Calculated properties

Q: What does r2SCAN give for triclinic WO3?
A: The electron Fröhlich parameter αe is 1.74, the polaron binding energy E_pol (electron) is 144 meV and the mean LO phonon frequency ωLO is 81 meV.

Task: estimate the r2SCAN result for CuMgVO4 in Cmcm.
Answer: mean vibrational wavenumber of the Cu sublattice 106 1/cm, mean vibrational wavenumber of the Mg sublattice 293 1/cm, mean vibrational wavenumber of the V sublattice 394 1/cm and mean vibrational wavenumber of the O sublattice 440 1/cm

Task: estimate the r2SCAN result for AuPO4 in C2/c (at 300 K).
Answer: κ-weighted median phonon group velocity for transport along the least conductive direction 1.5 km s⁻¹ and median relaxation time τ of the heat carriers in the most thermally resistive direction 24 ps

Task: estimate the r2SCAN result for Mg2SeO3F2 in Pnma.
Answer: maximum phonon frequency 870 1/cm, arithmetic mean of the phonon frequencies 363 1/cm, Debye characteristic temperature from the first moment of the phonon spectrum 697 K, largest gap in the phonon spectrum 117 1/cm, vibrational energy at 0 K 67.6 meV/atom and specific heat at constant volume at 298 K 0.714 J g⁻¹ K⁻¹

Q: What does r2SCAN+U give for VCr2InO6 in R3?
A: The average on-site force constant of In is 281 N/m, the average on-site force constant of Cr is 341 N/m, the average on-site force constant of V is 283 N/m and the average on-site force constant of O is 218 N/m.

Task: estimate the r2SCAN result for BaGa2GeS6 in P1.
Answer: atomic volume 23.7 Å³/atom

Q: What does r2SCAN with spin–orbit coupling give for conduction electrons in ZrSrGeO5 in C2/c?
A: The S (300 K, doping 1e+18 cm⁻³) is -416 μV K⁻¹, the S (300 K, doping 1e+19 cm⁻³) is -224 μV K⁻¹, the S (300 K, doping 1e+20 cm⁻³) is -76 μV K⁻¹ and the S (300 K, doping 1e+21 cm⁻³) is -19 μV K⁻¹.

Q: What does r2SCAN+rVV10 give for BaMnSe2 in P21/c?
A: The square root of the per-axis mean-square displacement (MSD) of Ba at 0 K is 0.041 angstrom, the square root of the per-axis mean-square displacement (MSD) of Mn at 0 K is 0.052 angstrom and the square root of the per-axis mean-square displacement (MSD) of Se at 0 K is 0.047 angstrom.

Task: estimate the HSE06 with spin–orbit coupling result for conduction electrons in full-Heusler Pd2YSb.
Answer: S (600 K, doping 1e+18 cm⁻³) -13 μV K⁻¹, S (600 K, doping 1e+19 cm⁻³) -13 μV K⁻¹, S (600 K, doping 1e+20 cm⁻³) -13 μV K⁻¹ and S (600 K, doping 1e+21 cm⁻³) -14 μV K⁻¹

Q: What does r2SCAN+U give for VTa2Sr3O9 in P-3m1?
A: The E_f is -3.29 eV atom⁻¹.

Q: What does HSE06 with spin–orbit coupling give for mobile holes (h⁺) in MgY4Se7 in Cm?
A: The peak thermoelectric power factor per relaxation time at room temperature is 4.1 ×10¹⁰ W/(m K² s), the peak thermoelectric power factor per relaxation time at 600 K is 10 ×10¹⁰ W/(m K² s) and the peak thermoelectric power factor per relaxation time at 900 K is 18 ×10¹⁰ W/(m K² s).

Task: estimate the r2SCAN result for RuCa2H6 in Fm-3m.
Answer: square root of the per-axis mean-square displacement (MSD) of Ca at 298 K 0.088 angstrom, square root of the per-axis mean-square displacement (MSD) of Ru at 298 K 0.069 angstrom and square root of the per-axis mean-square displacement (MSD) of H at 298 K 0.155 angstrom